crystal	symmetry	system	theory	Q_B(K, TS) from Bader charge analysis [e]	magnetic moment of K at the transition state [μ_B]	relaxation volume ΔV_rel at the transition state [Å^3]	shortest K–W separation in the transition-state geometry [Å]
W	Pm3̄n	vacancy-mediated migration of potassium, substitutional on the W site, paired with V_W	DFT-r2SCAN	0.44	0	1.7	2.48